First-principles data

With r2SCAN+rVV10, we obtain for ordered Mg0.2Cd0.8Se [#82] a second-order elastic constant C11 of 69.2 GPa, a second-order elastic constant C12 of 42.7 GPa, a second-order elastic constant C13 of 47.7 GPa, a second-order elastic constant C33 of 64.1 GPa, a second-order elastic constant C44 of 22.3 GPa and a second-order elastic constant C66 of 17.2 GPa.
Calculations on Sr2Ge2S5 [#14] with DFT-r2SCAN yield a second-order elastic constant C44 of 24.7 GPa, a second-order elastic constant C55 of 28.7 GPa, a second-order elastic constant C66 of 18.2 GPa, a second-order elastic constant C15 of -0.8 GPa, a second-order elastic constant C25 of -0.5 GPa and a second-order elastic constant C35 of 4.5 GPa.
With r2SCAN+rVV10, we obtain for Ca3Au2Sb2 [#12] a second-order elastic constant C44 of 30.3 GPa, a second-order elastic constant C55 of 31.8 GPa, a second-order elastic constant C66 of 23.2 GPa, a second-order elastic constant C15 of 12.0 GPa, a second-order elastic constant C25 of 1.1 GPa and a second-order elastic constant C35 of 15.8 GPa.
With DFT-r2SCAN, we obtain for BaMnAsF [#129] a second-order elastic constant C11 of 108 GPa, a second-order elastic constant C12 of 18.5 GPa, a second-order elastic constant C13 of 38.1 GPa, a second-order elastic constant C33 of 75.6 GPa, a second-order elastic constant C44 of 35.7 GPa and a second-order elastic constant C66 of 29.0 GPa.
Calculations on Ti6CSb [R-3] with DFT-r2SCAN yield a second-order elastic constant C11 of 240 GPa, a second-order elastic constant C12 of 68.9 GPa, a second-order elastic constant C13 of 84.8 GPa, a second-order elastic constant C33 of 240 GPa, a second-order elastic constant C44 of 73.7 GPa and a second-order elastic constant C14 of 4.1 GPa.
With DFT-r2SCAN, we obtain for terbium metaborate (TbB3O6) [#15] a second-order elastic constant C11 of 213 GPa, a second-order elastic constant C12 of 60.4 GPa, a second-order elastic constant C13 of 119 GPa, a second-order elastic constant C22 of 214 GPa, a second-order elastic constant C23 of 139 GPa and a second-order elastic constant C33 of 245 GPa.
With DFT-r2SCAN, we obtain for Sc2Pt4AlSi [#38] a second-order elastic constant C44 of 102 GPa, a second-order elastic constant C55 of 57.9 GPa and a second-order elastic constant C66 of 88.6 GPa.
With DFT-r2SCAN, we obtain for Y2Pd5Sn2 [#123] a second-order elastic constant C11 of 135 GPa, a second-order elastic constant C12 of 87.3 GPa, a second-order elastic constant C13 of 108 GPa, a second-order elastic constant C33 of 157 GPa, a second-order elastic constant C44 of 40.6 GPa and a second-order elastic constant C66 of 38.0 GPa.
Calculations on C12H9GdN2O8 [#9] with r2SCAN+rVV10 yield a second-order elastic constant C44 of 15.9 GPa, a second-order elastic constant C55 of 9.3 GPa, a second-order elastic constant C66 of 19.3 GPa, a second-order elastic constant C15 of -5.4 GPa, a second-order elastic constant C25 of -1.8 GPa and a second-order elastic constant C35 of 1.0 GPa.
Calculations on La5RuTe4 [I4/m] with r2SCAN+rVV10 yield a second-order elastic constant C11 of 111 GPa, a second-order elastic constant C12 of 34.5 GPa, a second-order elastic constant C13 of 16.6 GPa, a second-order elastic constant C33 of 119 GPa, a second-order elastic constant C44 of 18.1 GPa and a second-order elastic constant C66 of 30.2 GPa.
Calculations on La4SiBiTe2 [#10] with r2SCAN+rVV10 yield a second-order elastic constant C46 of 19.9 GPa.
Calculations on ZnP2S6 [C2/c] with DFT-r2SCAN yield a second-order elastic constant C46 of 3.2 GPa.
With DFT-r2SCAN, we obtain for FeNiP6 [#12] a second-order elastic constant C44 of 114 GPa, a second-order elastic constant C55 of 128 GPa, a second-order elastic constant C66 of 114 GPa, a second-order elastic constant C15 of 1.3 GPa, a second-order elastic constant C25 of 0.2 GPa and a second-order elastic constant C35 of -1.2 GPa.
With DFT-r2SCAN, we obtain for Mg5In2Sn2 [C2/m] a second-order elastic constant C44 of 17.6 GPa, a second-order elastic constant C55 of 25.5 GPa, a second-order elastic constant C66 of 21.7 GPa, a second-order elastic constant C15 of -6.8 GPa, a second-order elastic constant C25 of 3.8 GPa and a second-order elastic constant C35 of 4.2 GPa.
With DFT-r2SCAN, we obtain for ScNiRuIn [#47] a second-order elastic constant C44 of 86.4 GPa, a second-order elastic constant C55 of 96.3 GPa and a second-order elastic constant C66 of 68.5 GPa.
With r2SCAN+rVV10, we obtain for K2LiInAs2 [#64] a second-order elastic constant C44 of 13.7 GPa, a second-order elastic constant C55 of 26.2 GPa and a second-order elastic constant C66 of 13.0 GPa.
Calculations on LaAsS [I4/mmm] with DFT-r2SCAN yield a second-order elastic constant C11 of 158 GPa, a second-order elastic constant C12 of 58.2 GPa, a second-order elastic constant C13 of 41.0 GPa, a second-order elastic constant C33 of 139 GPa, a second-order elastic constant C44 of 40.3 GPa and a second-order elastic constant C66 of 71.1 GPa.
With r2SCAN+rVV10, we obtain for Cs2Pt3USe6 [#69] a second-order elastic constant C44 of 17.5 GPa, a second-order elastic constant C55 of 8.4 GPa and a second-order elastic constant C66 of 12.5 GPa.
With DFT-r2SCAN, we obtain for La4Ni5Cu2 [#10] a second-order elastic constant C11 of 113 GPa, a second-order elastic constant C12 of 48.8 GPa, a second-order elastic constant C13 of 57.6 GPa, a second-order elastic constant C22 of 117 GPa, a second-order elastic constant C23 of 55.6 GPa and a second-order elastic constant C33 of 91.0 GPa.
With DFT-r2SCAN, we obtain for Zr5Mn4Rh [#123] a second-order elastic constant C11 of 135 GPa, a second-order elastic constant C12 of 70.6 GPa, a second-order elastic constant C13 of 78.5 GPa, a second-order elastic constant C33 of 102 GPa, a second-order elastic constant C44 of 47.9 GPa and a second-order elastic constant C66 of 33.9 GPa.
Calculations on Fe7(AsO4)6 [P-1] with r2SCAN+U yield a second-order elastic constant C45 of -2.3 GPa, a second-order elastic constant C46 of -1.1 GPa and a second-order elastic constant C56 of 0.9 GPa.
Calculations on ordered TiGe0.25Si1.75 [#2] with DFT-r2SCAN yield a second-order elastic constant C24 of -20.4 GPa, a second-order elastic constant C25 of 0.1 GPa, a second-order elastic constant C26 of 0.0 GPa, a second-order elastic constant C34 of -0.6 GPa, a second-order elastic constant C35 of 0.0 GPa and a second-order elastic constant C36 of -0.1 GPa.
With r2SCAN+rVV10, we obtain for chalcopyrite InAlAs2 [I-42d] a second-order elastic constant C11 of 100 GPa, a second-order elastic constant C12 of 52.6 GPa, a second-order elastic constant C13 of 52.9 GPa, a second-order elastic constant C33 of 100 GPa, a second-order elastic constant C44 of 47.7 GPa and a second-order elastic constant C66 of 47.7 GPa.
With DFT-r2SCAN, we obtain for Y2Ag [#63] a second-order elastic constant C11 of 91.6 GPa, a second-order elastic constant C12 of 42.6 GPa, a second-order elastic constant C13 of 36.3 GPa, a second-order elastic constant C22 of 110 GPa, a second-order elastic constant C23 of 26.9 GPa and a second-order elastic constant C33 of 95.5 GPa.
Calculations on Ba3RhAu [#11] with DFT-r2SCAN yield a second-order elastic constant C11 of 32.6 GPa, a second-order elastic constant C12 of 14.5 GPa, a second-order elastic constant C13 of 15.2 GPa, a second-order elastic constant C22 of 38.2 GPa, a second-order elastic constant C23 of 16.7 GPa and a second-order elastic constant C33 of 20.8 GPa.
Calculations on YTiSb [P4/nmm] with DFT-r2SCAN yield a second-order elastic constant C11 of 129 GPa, a second-order elastic constant C12 of 79.0 GPa, a second-order elastic constant C13 of 52.3 GPa, a second-order elastic constant C33 of 168 GPa, a second-order elastic constant C44 of 51.9 GPa and a second-order elastic constant C66 of 91.8 GPa.
With r2SCAN+U, we obtain for KZrVF7 [Pnna] a second-order elastic constant C44 of 14.1 GPa, a second-order elastic constant C55 of 33.8 GPa and a second-order elastic constant C66 of 16.0 GPa.
With r2SCAN+rVV10, we obtain for tellurium disulfide (TeS2) [#60] (remark: elastically unstable) a second-order elastic constant C44 of -16.7 GPa, a second-order elastic constant C55 of 2.9 GPa and a second-order elastic constant C66 of 7.7 GPa.
Calculations on double perovskite NiMnSc2O6 with r2SCAN+U yield a second-order elastic constant C44 of 109 GPa, a second-order elastic constant C55 of 73.8 GPa, a second-order elastic constant C66 of 112 GPa, a second-order elastic constant C15 of -6.7 GPa, a second-order elastic constant C25 of -5.4 GPa and a second-order elastic constant C35 of 9.4 GPa.
Calculations on K3Ba2US6 [#12] with r2SCAN+rVV10 yield a second-order elastic constant C46 of 4.3 GPa.
With DFT-r2SCAN, we obtain for Ce2Rh3Si5 [Ibam] a second-order elastic constant C11 of 246 GPa, a second-order elastic constant C12 of 98.3 GPa, a second-order elastic constant C13 of 98.9 GPa, a second-order elastic constant C22 of 209 GPa, a second-order elastic constant C23 of 104 GPa and a second-order elastic constant C33 of 197 GPa.
Calculations on SnSb2Se5 [#1] with r2SCAN+rVV10 yield a second-order elastic constant C11 of 32.9 GPa, a second-order elastic constant C12 of 3.9 GPa, a second-order elastic constant C13 of 7.0 GPa, a second-order elastic constant C22 of 16.5 GPa, a second-order elastic constant C23 of 13.9 GPa and a second-order elastic constant C33 of 29.8 GPa.